Sr2AsCl(10-10) (space group R-3m), 7.7 Å film
functional: DFT (r2SCAN)
E_vac − E_F: 3.10 eV

ordered Ca3Ga0.5Al0.5(100) (space group I4/mmm), 13.1 Å film
functional: hybrid DFT (HSE06)
remark: doubtful: it includes the strain energy of another functional's geometry
surface energy per unit area: 0.57 J m⁻²

Y4C2Te(11-20) (space group R-3m), 9.2 Å film
functional: DFT (PBEsol)
surface energy per unit area: 1.16 J m⁻²

AgSn4Sb5 (space group I4/mmm)
functional: SOGGA
remark: doubtful: it includes the strain energy of another functional's geometry
formation enthalpy: 0.01 eV atom⁻¹

Mg2Au9Zn (space group P4/mmm), neutral Mg vacancy, 24-atom cell
functional: DFT (r2SCAN)
near-Fermi-level density of states (DOS, window half-width ≈ 0.4 eV): 0.288 states/eV per atom

Hf3GaO (space group Cmcm)
functional: DFT (r2SCAN)
remark: doubtful
cell parameter along the b axis: 11.16 Å

Ti2VS4Te2 (space group C2/m)
functional: rev-vdW-DF2
theoretical band gap: 0.00 eV

scheelite strontium tungstate (space group I41/a), Lu at the Sr position, 10% Lu
functional: DFT (r2SCAN)
total spin moment m_s of the cell: 1 μB

Ta5W4Pt (space group P4/mmm), (110) surface, 6.9 Å film
functional: DFT (r2SCAN)
mean distance to the closest neighbouring atom: 2.716 Å
distance between the top and bottom atomic planes of the slab: 4.553 Å
minimum interatomic distance: 2.686 Å

KOsF6 (space group R-3), (11-20) surface, 11.3 Å film
functional: optB86b-vdW
largest atomic spin magnetic moment: 2.179 μB

Hf2WTiO8 (space group Imm2), (100) surface, 10.0 Å film
functional: MS1
magnetic moment: 0.17 μ_B/atom

VNi5(100) (space group Cmmm), 7.0 Å film
functional: DFT (r2SCAN)
near-Fermi-level density of states (DOS, window half-width ≈ 0.2 eV): 1.111 states/eV per atom

MnTiVSe4 (space group P1), Sn substituting for Ti, 1 in 4
functional: DFT (PBEsol)
remark: doubtful: it relaxed to a cell whose proportions differ from the given one's by over 8%
near-Fermi-level density of states (DOS, window half-width ≈ 0.4 eV): 0.501 states/eV per atom
total spin moment m_s of the cell: 0.045 μB
largest atomic spin magnetic moment: 3.880 μB

GdLuTi4Ir4 (space group Cmmm)
functional: DFT (PBEsol)
formation enthalpy: -0.76 eV atom⁻¹

TiNbMo4Ru2(11-20) (space group R-3m), 4.4 Å film
functional: hybrid DFT (HSE06)
remark: doubtful: it includes the strain energy of another functional's geometry
surface energy per unit area: 2.49 J m⁻²

NaSr3Be3B3O9F4 (space group R3m), neutral B vacancy, 46-atom cell
functional: hybrid DFT (HSE06)
remark: doubtful: this method may have relaxed the cell to another structure than the given one
theoretical widest band gap in the vicinity of the Fermi level: 3.281 eV
theoretical energy gap between occupied and unoccupied states: 2.125 eV
total spin moment m_s of the cell: 1 μB
largest atomic spin magnetic moment: 0.735 μB

Pd2Te3(11-20) (space group R-3m), 8.1 Å film
functional: optB88-vdW
remark: doubtful: it includes the strain energy of another functional's geometry
surface energy per unit area: 0.80 J m⁻²

Mg3LuSc2N3O3 (space group C2/m)
functional: DFT (r2SCAN)
electron effective mass: 0.26 mₑ

TiO (space group P-62m), In substituting for Ti (6-fold site), 1 in 18
functional: DFT (PBEsol)
substitution energy: 5.39 eV

Fe4Co5(110) (space group I4/mmm), 11.9 Å film
functional: EV93
magnetic moment: 2.21 μ_B/atom

Pt4AgCu5 (space group P4/mmm)
functional: DFT (PBEsol)
elastic stiffness constant C33: 216.7 GPa
elastic stiffness constant C44: 95.17 GPa
ν_VRH: 0.357
longitudinal sound velocity v_l (polycrystalline): 4.394 km s⁻¹
shear sound speed (polycrystalline): 2.070 km s⁻¹
Debye temperature from elastic wave velocities: 292.1 K

TiPdZnAl(110) (space group F-43m), 10.9 Å film
functional: hybrid DFT (HSE06)
remark: doubtful: it includes the strain energy of another functional's geometry
surface energy per unit area: 1.35 J m⁻²

Nb5Au2 (space group I4/mmm), neutral Nb antisite on the Au site, 35-atom cell, Au-rich
functional: optB88-vdW
remark: doubtful: it includes the strain energy of another functional's geometry
defect formation enthalpy ΔH_f: 0.85 eV

Pd6Sn2Te (space group P-62m)
functional: hybrid DFT (HSE06)
near-Fermi-level density of states (DOS, window half-width ≈ 0.4 eV): 0.299 states/eV per atom

Sn4Ge2S3Te3 (space group Pm)
functional: r2SCAN+SOC
theoretical energy gap between occupied and unoccupied states: 0.174 eV

Ag2CdSiS3Se (space group Cm), As at the Se position, 1 in 4
functional: DFT (PBEsol)
remark: doubtful
total spin moment m_s of the cell: 0.500 μB
largest atomic spin magnetic moment: 0.107 μB

NbW3Mo2(110) (space group Imma), 8.1 Å film
functional: DFT (PBEsol)
near-Fermi-level density of states (DOS, window half-width ≈ 0.2 eV): 0.786 states/eV per atom

TaMn2Ga (space group P4/mmm), Zn at the Ga position, 1 in 8
functional: PBEsol+DMFT
largest paramagnetic-state d-shell local moment at long times: 1.274 μB
maximum equal-time d-shell moment: 2.276 μB

L12 Ni3Sn (space group Pm-3m), neutral Sn vacancy, 32-atom cell, Sn-rich
functional: DFT (PBEsol)
defect formation enthalpy ΔH_f: 3.81 eV

In2Ga5Sb7 (space group Cm), Te at the Sb position (site 1 of 7), 14.3% Te
functional: DFT (r2SCAN)
a: 14.76 Å
cell parameter along the b axis: 4.492 Å
c-axis length: 13.35 Å
⟨d⟩ from the doped site to its 4 NNs: 2.847 Å
relative change in mean atomic volume: 2.959 %

GeSc2Te4 (space group I-4m2)
functional: DFT (r2SCAN)
a: 5.907 Å
c-axis length: 11.70 Å
crystal density: 5.472 g cm⁻³
mean distance to the closest neighbouring atom: 2.906 Å
average distance d_avg from Sc to the 6 nearest atoms: 2.935 Å

Pt5Ni4(110) (space group I4/mmm), 11.3 Å film
functional: PET-OMat-S (machine-learned potential)
surface energy per unit area: 1.96 J m⁻²